Simulation summary

When gaseous PtHMe3 (name: hydridotrimethylplatinum) is calculated with ωB97M-V//ωB97X-D3(BJ), the C 2p share of the orbital emptied by vertical ionization is 48 %, the H 1s share of the orbital emptied by vertical ionization is 39 %, the C 2s share of the orbital emptied by vertical ionization is 4 % and the root-mean-square radius of the orbital emptied by vertical ionization is 2.0 Å.
When a shorted metal-ferroelectric-metal structure of Pca2_1 ZrO<sub>2</sub>(001) with N-terminated MoN(0001) as top and bottom electrodes (8 cation planes thick, NiAs-type MoN strained to fit the film, abrupt single-domain model, polarization counted from cubic fluorite) is calculated with spin-polarized r2SCAN+rVV10 on geometries relaxed without spin (remark: the same calculation in HSE06 missed its lab check; the electrode is strained by up to 7.6%; an electrode reconstructed), the electron barrier (interface that the polarization points away from) is 1.70 eV, the electron barrier (interface that the polarization points toward) is 3.18 eV, the hole barrier (interface that the polarization points away from) is 2.73 eV and the hole barrier (interface that the polarization points toward) is 1.24 eV.
When the transition state in the aqueous oxidation of the Si-Si bond of Si(OH)3-SiH3 (a cluster model of silicon) by Cl2 (3 further explicit waters, etchant at 1 mol/L, one-step oxidation; at this point: 2 Si-Cl bonds form, Si-Si breaks and Cl-Cl breaks) is calculated with B3LYP-D4/C-PCM, the Si-Si distance (bond to the leaving group) is 2.538 Å, the magnitude of the imaginary frequency is 215 cm-1, the Si-Cl distance (forming bond) is 2.978 Å and the angle between the forming bond and the bond to the leaving group is 58 degrees.
When the reaction O-H* + Hf(NMe2)4 → O-Hf(NMe2)3* + HNMe2 (Hf(NMe2)4 = tetrakis(dimethylamido)hafnium) at a full inhibitor layer of acetic acid (bound by AcOH + OH* → C2H3O2* + H2O; 5.7 per nm²), less one molecule per cell, on wurtzite CoO(0001) with 5.7 bridging OH per nm² (a model of native cobalt oxide) (1.40 nm² cell, gas at 10 Pa) is calculated with transition-state theory on r2SCAN+rVV10 (remark: not checked against measurements; with estimated vibrations), the Arrhenius activation energy of the reaction from the adsorbed state (250 °C) is 1.22 eV, the log10 of the prefactor of the reaction from the adsorbed state in s⁻¹ (250 °C) is 8.0, the log10 of the rate constant of the reaction from the adsorbed state in s⁻¹ (250 °C) is -3.8, the log10 of the reverse rate constant in s⁻¹ (250 °C) is 5.3 and the log10 of the reaction probability per collision (250 °C) is -15.9.
When the gas-phase reaction YCl3(NMe3) → YCl3 + NMe3 is calculated with a collision-limit estimate on r2SCAN-D4//PBE0-D3(BJ) (remark: not checked against measurements), the log10 of an upper bound on the high-pressure rate constant in s⁻¹ (200 °C) is 0.5, the log10 of an upper bound on the high-pressure rate constant in s⁻¹ (300 °C) is 3.6 and the log10 of an upper bound on the high-pressure rate constant in s⁻¹ (400 °C) is 5.8.
We ran a collision-limit estimate on CCSD(T)//PBE0-D3(BJ) on the gas-phase reaction P(NMe2)3 → P(NMe2)2 + NMe2 (remark: not checked against measurements) and found that its log10 of an upper bound on the high-pressure rate constant in s⁻¹ (200 °C) is -11.5, its log10 of an upper bound on the high-pressure rate constant in s⁻¹ (300 °C) is -5.9 and its log10 of an upper bound on the high-pressure rate constant in s⁻¹ (400 °C) is -2.0.
When the reaction cyclo[CCCHCHCHCH]* → CHCHCHCHCC* on Mo/N-terminated β-Mo2N(001) is calculated with r2SCAN+rVV10//rev-vdW-DF2 (remark: the same calculation in rev-vdW-DF2 missed its lab check), the activation barrier from the adsorbed reactant is 1.43 eV.
When splitting of surface-bound AlH(acac) into AlH* and acac* at Ir(111) (acac: acetylacetonate) is calculated with r2SCAN+rVV10//rev-vdW-DF2 (remark: this method puts whole depositions too far uphill), the reaction energy (each species adsorbed separately) is 1.62 eV.
When the open ledge with line direction [11-2] on the (111)-oriented surface of Rh (#225) (unreconstructed, one layer high, from the vicinal (132) surface with terraces 5.3 Å wide) is calculated with PBEsol (remark: such dipoles came out smaller than the few measured ones), the step dipole moment per period (positive if it lowers the work function) is 0.339 D.
When C<sub>2</sub>H<sub>6</sub> adsorbed on Al-terminated γ-TiAl(110) is calculated with RPBE//rev-vdW-DF2 (remark: the same calculation in rev-vdW-DF2 missed its lab check), the adsorption energy (negative if bound) is 0.07 eV and the formation energy (against CH4(g) and H2(g)) is 0.89 eV.
We ran r²SCAN on 45.6 O atoms per nm² between two hcp Ru(0001) crystals (listed from the bottom up, close-packed rows parallel) (remark: this method missed its lab check; an idealized interface; the parted faces rebuild; a lower structure may exist) and found that its work of separation (at the weakest cut) is 0.72 J/m².
We ran rev-vdW-DF2 on adsorbed Zn(C<sub>2</sub>H<sub>5</sub>)<sub>2</sub>F on W(110) (remark: an adsorbate has partly split; some starts fell apart, so it may be short-lived) and found that its C-H bond length within the adsorbate is 1.17 Å and its Zn-F bond length within the adsorbate is 2.25 Å.